DFT results

Within DFT (r2SCAN), YOsB2 in Pnma is found to have a L* of 75, a colour parameter a* of -2, a b* (CIELAB color) of 4 and a metric chroma C*ab of 4.

C4H12AlN in P21/c was studied in r2SCAN+rVV10, where its electron band mass equals 2.40 m_e.

BaYCuTe3 in P2_1/m was studied in r2SCAN+rVV10, where its electron band mass equals 0.45 m_e.

MnCrF4 in P2_1/c was studied in r2SCAN+U, where its electron band mass equals 0.89 m_e.

AlTe in Fmm2 was studied in r2SCAN+rVV10 shifted to the HSE06 gap, where its refractive index n along [100] at λ = 589 nm equals 3.10, its refractive index at 589 nm for light polarized along b equals 2.88 and its refractive index nc at 589 nm equals 3.06.

Ag2CrO2 in P-3m1 was studied in r2SCAN+U, where its interband contribution to ε2 at 0.5 eV equals 14, its interband contribution to ε2 at 0.75 eV equals 24, its interband contribution to ε2 at 1 eV equals 10, its interband contribution to ε2 at 1.25 eV equals 3.5, its interband contribution to ε2 at 1.5 eV equals 1.4 and its interband contribution to ε2 at 2 eV equals 1.5.

Within r2SCAN+U, Tl3PuCl6 in P2_1/c is found to have a Pu magnetic moment of 4.72 μ_B.

NbV6Sn6 in P6/mmm was studied in DFT (r2SCAN), where its ε′(633 nm) equals 4.9 and its imaginary part of the relative permittivity at 633 nm equals 21.